* Ge3SSeTe (P3m1): LDA (remark: doubtful: the gap is so narrow that the bands may be inverted) average electron effective mass 0.11 mₑ
* AlAsGaP (I2_12_12_1): PBEsol bulk modulus K 78 GPa
* CdSb4Zn (F222): PET-OMat-S (machine-learned potential) formation energy per atom 0.02 eV atom⁻¹
* CdPbTi2 (Pmmm), +0.75% isotropic strain within the (001) plane: r2SCAN+rVV10 cell volume per atom 19.4 A^3/atom